Computed values

- La-Y-Pd-Al compound LaYPd₄Al₂ (space group No. 187), Cd_{Al}, site fraction 1/8: HSE06 hybrid DFT density of states within about 0.4 eV of the Fermi level 0.417 states/eV per atom